DFT results

HSE06 run on Fe3PtNi4 (P-1) finished: net magnetic moment = 1.58 μB/atom
HSE06 run on (001) Ca2AgGaN surface (P2_1/m), 22.1 Å film finished: work function = 2.45 eV
PET-OMat-S (machine-learned potential) run on (110) CoNiAs surface (F-43m), 5.7 Å film finished: surface energy = 1.36 J/m2
PBEsol run on (11-20) SrMg2P2 surface (P-3m1), 12.8 Å film finished: theoretical smallest direct gap = 1.608 eV
optB88-vdW run on Zr2MoAu (P4/mmm) finished: theoretical band gap = 0.00 eV
PBEsol run on MnFeCo3PtNi2 (P2/m) (remark: doubtful: it relaxed to a cell whose proportions differ from the given one's by over 8%) finished: net magnetic moment = 1.47 μB/atom
PBEsol run on WMn2Ga (P4/mmm) (remark: without LO-TO splitting) finished: highest zone-center phonon frequency = 284 cm-1
r2SCAN run on lanthanum titanium trioxide (P-1), La_i^0, 30-atom cell finished: largest shift of a host atom = 0.359 Å
LDA run on Sr2Sb2Te, film with its surfaces parallel to the (101) planes, about 12 Å thick (on the ordered crystal's own axes), with As for the outermost Sb finished: theoretical band gap = 0.00 eV
LDA run on MgPb3Sn2S6 (P3m1), Se substituting for S (site 6 of 6), 1 in 18 (remark: doubtful: it includes the strain energy of another functional's geometry) finished: substitution energy = 1.16 eV
MACE-MPA-0 (machine-learned potential) run on PbZn3S4 (P-43m), Li_Zn, 1 in 12 finished: substitution energy = -1.31 eV
PBEsol run on delafossite PdCoO2 (R-3m), Te_Co, 1 in 7 finished: density of states within about 0.4 eV of the Fermi level = 0.474 states/eV per atom